Simulation summary

When arsenic at the silicon position in Cu2 Sc1 Si1 (Cmcm, No. 63) (1 in every 8 substituted) is calculated with HSE06, the density of states within about 0.4 eV of the Fermi level is 0.298 states/eV per atom. When L12 VRh3 is calculated with HSE12, the density of states within about 0.4 eV of the Fermi level is 0.359 states/eV per atom. We ran PBEsol on calcium at the yttrium position in Cu1 Ru1 Y1 (C2/m, No. 12) (1 in every 12 substituted) and found that its density of states within about 0.4 eV of the Fermi level is 0.648 states/eV per atom. We ran PBEsol on Co2 Ir1 Nb1 (P4/mmm, No. 123) and found that its density of states within about 0.4 eV of the Fermi level is 0.887 states/eV per atom. We ran r2SCAN+SOC on Sn1 Zr2 (P63/mmc, No. 194) and found that its density of states within about 0.4 eV of the Fermi level is 0.564 states/eV per atom. We ran HSE12s on a neutral vacancy on the antimony sublattice in S2 Sb1 Sc4 (P21/m, No. 11) (28-atom supercell) and found that its density of states within about 0.4 eV of the Fermi level is 0.492 states/eV per atom. We ran r2SCAN+D3(BJ)-ATM on Y substituting for La in Ba3Mg4La (P4/mmm) (1 in 4) and found that its density of states within about 0.4 eV of the Fermi level is 0.933 states/eV per atom. We ran PBEsol on magnesium at the silver position in Ag1 Al1 Cu5 Pt1 (R3m, No. 160) (1 in every 4 substituted) and found that its density of states within about 0.4 eV of the Fermi level is 0.344 states/eV per atom.